First-principles data

compound, symmetry, case, theory, result, experiment
Pb₂CdSnSe₂S₂, P2/m, "superlattice, 2/2 stacking", r2SCAN meta-GGA, mean distance from Se to its 6 nearest neighbours 2.995 Å; mean distance from S to its 6 nearest neighbours 2.918 Å, -
UAsSe, P4/nmm, -, r2SCAN meta-GGA, density of states within about 0.4 eV of the Fermi level 0.854 states/eV per atom; spin polarisation near the Fermi level 82.98 %; largest spin moment on one atom 2.419 μB, "ordered moment 1.36 μB (for U, neutron diffraction)"